Computed values

Calculations on L12 AuCu3 (space group Pm-3m) (+1.5% shear strain between [110] and [001]) with PET-MAD-S 1.6 (machine-learned potential) yield a strain energy per atom of 0.578 meV/atom and a shear stress σ$_s$ of 0.985 GPa.

Calculations on Li2TaNbO6 (space group R3) (-0.8% uniaxial strain along [0001]) with PET-OMat-S+D3(BJ) (machine-learned potential) yield a strain energy per atom of 0.414 meV/atom and a tension-positive uniaxial stress of -1.585 GPa.

Calculations on Na$_2$CO$_3$ (space group P6$_3$/mmc) (+3% biaxial strain in the (0001) plane) with PBE yield a strain energy per atom of 7.627 meV/atom and a mean in-plane stress (negative in compression) of 3.218 GPa.

With PET-OMat-S (machine-learned potential), we obtain for PbZrO$_3$ (space group Amm2) (+1.6% biaxial strain in the (010) plane) a strain energy per atom of 4.632 meV/atom and a mean in-plane stress (negative in compression) of 2.956 GPa.

With LDA, we obtain for Sc$_2$InAlN$_4$ (space group P2/m) (-0.5% biaxial strain in the (001) plane) a strain energy per atom of 0.940 meV/atom and a mean in-plane stress (negative in compression) of -2.600 GPa.

Calculations on ZrNbRu$_2$Si$_2$ (space group Pm) (+1% biaxial strain in the (010) plane) with PET-OMat-S (machine-learned potential) yield a strain energy per atom of 2.708 meV/atom and a mean in-plane stress (negative in compression) of 2.494 GPa.

Calculations on zinc-blende GaAs (space group F$\bar{4}$3m) (+2% biaxial strain in the (110) plane, other dimensions held) with GFN1-xTB (tight binding) yield a strain energy per atom of 7.677 meV/atom and a mean in-plane stress (negative in compression) of 2.433 GPa.

With r2SCAN, we obtain for GaAlN$_2$ (space group P3m1) (-0.8% biaxial strain in the (0001) plane) a strain energy per atom of 2.237 meV/atom and a mean in-plane stress (negative in compression) of -3.905 GPa.

With PET-OMAD-S (machine-learned potential), we obtain for TaNbC (space group P3m1) (+3% uniaxial strain along [0001], other dimensions held) a strain energy per atom of 13.31 meV/atom and a tension-positive uniaxial stress of 10.01 GPa.

Calculations on C14 Laves phase TiFe$_2$ (+1% uniaxial strain along [11-20]) with EAM (force field) yield a strain energy per atom of 0.948 meV/atom and a tension-positive uniaxial stress of 2.184 GPa.

With MACE-MPA-0+D3(BJ) (machine-learned potential), we obtain for BiSeCl (space group Pnma) (+1.12% shear strain between [010] and [001]) a strain energy per atom of 0.150 meV/atom and a shear stress σ$_s$ of 0.166 GPa.

Calculations on SnSi$_3$ (space group P$\bar{4}$m2) (+1% biaxial strain in the (110) plane) with PBEsol yield a strain energy per atom of 1.809 meV/atom and a mean in-plane stress (negative in compression) of 1.253 GPa.

With PET-OMat-S+D3(BJ) (machine-learned potential), we obtain for YTaBr$_7$Cl (space group P1) (+2.4% biaxial strain in the (100) plane) a strain energy per atom of 2.162 meV/atom and a mean in-plane stress (negative in compression) of 0.406 GPa.

Calculations on Ga$_3$V$_3$N$_8$ (space group Pm) (+3% uniaxial strain along [001], other dimensions held) with PET-OMat-S (machine-learned potential) yield a strain energy per atom of 6.445 meV/atom and a tension-positive uniaxial stress of 5.412 GPa.

With PBEsol, we obtain for L10 MnGa (space group P4/mmm) (+1.5% biaxial strain in the (001) plane) (remark: doubtful) a strain energy per atom of 3.786 meV/atom.

With PBE, we obtain for MgFeO$_2$ (space group Pmmm) (+0.5% biaxial strain in the (001) plane) a strain energy per atom of 0.372 meV/atom and a mean in-plane stress (negative in compression) of 1.269 GPa.

Calculations on HfTiRu$_2$O$_8$ (space group P2/m) (+1.2% uniaxial strain along [100]) with r2SCAN yield a strain energy per atom of 0.566 meV/atom and a tension-positive uniaxial stress of 1.511 GPa.

With PET-OMat-S (machine-learned potential), we obtain for Ba2ZrTiS6 (space group P-3m1) (-1.2% biaxial strain in the (11-20) plane) a strain energy per atom of 1.769 meV/atom and a mean in-plane stress (negative in compression) of -0.955 GPa.

With PBEsol, we obtain for In3Ga2P3As2 (space group Imm2) (+1% biaxial strain in the (001) plane, other dimensions held) a strain energy per atom of 2.074 meV/atom and a mean in-plane stress (negative in compression) of 1.426 GPa.

With SevenNet-l3i5+D3(BJ) (machine-learned potential), we obtain for PF$_5$ (space group P6$_3$/mmc) (+2.25% shear strain between [1-100] and [0001]) a strain energy per atom of 0.058 meV/atom and a shear stress σ$_s$ of 0.058 GPa.

With PBE, we obtain for beta-SiC (+1% biaxial strain in the (001) plane) a strain energy per atom of 2.357 meV/atom and a mean in-plane stress (negative in compression) of 4.115 GPa.

With GFN1-xTB (tight binding), we obtain for WMoS$_2$Se$_2$ (space group P3m1) (-2% biaxial strain in the (0001) plane) a strain energy per atom of 9.077 meV/atom and a mean in-plane stress (negative in compression) of -4.139 GPa.

Calculations on Ge$_5$Sn (space group P2/m) (+2.4% biaxial strain in the (001) plane) with GFN1-xTB (tight binding) yield a strain energy per atom of 10.19 meV/atom and a mean in-plane stress (negative in compression) of 2.680 GPa.

Calculations on beta-Si3N4 (space group P63/m) (+3.6% uniaxial strain along [1-100]) with CHGNet 0.3.0 (machine-learned potential) yield a strain energy per atom of 10.39 meV/atom and a tension-positive uniaxial stress of 8.734 GPa.

With CHGNet 0.3.0+D3(BJ) (machine-learned potential), we obtain for GaInO$_3$ (space group R3c) (-1.5% biaxial strain in the (0001) plane) a strain energy per atom of 5.244 meV/atom and a mean in-plane stress (negative in compression) of -5.075 GPa.

Calculations on TiF$_2$Br$_2$ (space group Cmmm) (-1% biaxial strain in the (010) plane) with PET-OMAD-S+D3(BJ) (machine-learned potential) yield a strain energy per atom of 2.473 meV/atom and a mean in-plane stress (negative in compression) of -1.755 GPa.

Calculations on zinc-blende InBi (-1.6% biaxial strain in the (110) plane) with optB88-vdW yield a strain energy per atom of 3.044 meV/atom and a mean in-plane stress (negative in compression) of -0.791 GPa.

With MACE-MPA-0 (machine-learned potential), we obtain for W$_2$GeSi$_3$ (space group Amm2) (-1% uniaxial strain along [100]) a strain energy per atom of 2.288 meV/atom and a tension-positive uniaxial stress of -5.292 GPa.

Calculations on MoSeTe (space group R3m) (+6.75% shear strain between [1-100] and [11-20]) with PET-OMat-S+D3(BJ) (machine-learned potential) yield a strain energy per atom of 16.90 meV/atom and a shear stress σ$_s$ of 3.635 GPa.

With PET-OMAD-S (machine-learned potential), we obtain for Au2PbPSb (space group Amm2) (+1.2% uniaxial strain along [010]) a strain energy per atom of 0.687 meV/atom and a tension-positive uniaxial stress of 0.709 GPa.

With rigid-ion Morse (force field), we obtain for SnSi$_2$O$_6$ (space group C2) (+2.4% biaxial strain in the (010) plane, other dimensions held) (remark: doubtful: it relaxed to a cell whose proportions differ from the given one's by over 8%) a strain energy per atom of 3.962 meV/atom and a mean in-plane stress (negative in compression) of 1.872 GPa.

With r2SCAN, we obtain for NbCoSn half-Heusler (+0.75% biaxial strain in the (001) plane) a strain energy per atom of 2.065 meV/atom and a mean in-plane stress (negative in compression) of 2.603 GPa.